First-principles data

## ScV2Ga4 [I4/mmm]
HSE06 results
average volume per atom: 15.3 Å3/atom

## Heusler Co2FeSi
optPBE-vdW results
average volume per atom: 11.2 Å3/atom